First-principles data

According to r²SCAN, the BaSrPtGe (112̄0) surface in R3m (slab thickness = 8.8 Å) has a surface energy of 0.61 J/m2.